Simulation summary

| Crystal | Space group | System | Theory | Remark | ²⁹Si a$_{iso}$ [MHz] | ²⁹Si anisotropic hyperfine parameter b (with A∥ = a + 2b) [MHz] |
|---|---|---|---|---|---|---|
| 4H-SiC | P6$_3$mc | vanadium replacing Si paired with S replacing C, 4H polytype, charge +2, spin 1/2, on the quasi-cubic site of C and the quasi-cubic site of Si, about Cs symmetry, nucleus: Si with 4 C at 1.86 to 1.93 Å, 2.67 Å from the atom with the most spin, mean of 2 alike | DD-PBE0 on HSE06 geometries | the isotropic part lacks core polarization | -30.8 | -1.33 |
| Si-I | - | substitutional In paired with substitutional Au, charge 0, spin 1, about C3v symmetry, nucleus: Si with 4 Si at 2.34 to 2.36 Å, 3.93 Å from the atom with the most spin, mean of 6 alike | DFT-HSE06 | the ground state is unsure; the isotropic part lacks core polarization | -2.81 | -1.90 |